DFT results

Within r2SCAN+rVV10, beta-zinc oxalate is found to have a static dielectric constant of 10.0. Within r2SCAN, from the optical spectrum, CaC2-type lutetium dicarbide is found to have a plasma energy of the free electrons of 7.44 eV. InKS2 in R-3m was studied in G0W0 with spin-orbit coupling, where its computed band gap equals 3.24 eV. Within HSE06, InGe2SCl in P3m1 is found to have a computed band gap of 1.19 eV. Li2NiP2 in Cmcm was studied in r2SCAN, where its electronic permittivity equals 10.02. In2Ba3P4 in C2/c (temperature: 300) was studied in Boltzmann equation in PET-MAD, on a structure that the potential relaxed and DFT didn't, where its share of the lattice thermal conductivity that is tunnelling between modes at 300 K by the Boltzmann equation in a learned potential equals 9 %, its share of the heat-carrying phonons' scattering that is by four-phonon collisions at 300 K by the Boltzmann equation in a learned potential equals 11 % and its free path beyond which half of the heat is carried at 300 K by the Boltzmann equation in a learned potential equals 35.4 nm. AgLuS2 in I4_1md was studied in HSE06, where its computed band gap equals 1.89 eV. Within r2SCAN, SnNiSc in F-43m is found to have a density of 6.40 g/cm³, an energy above competing phases of -19 meV/atom, a cohesive energy of 4.63 eV/atom and a states at Fermi level of 1.05 per eV per atom.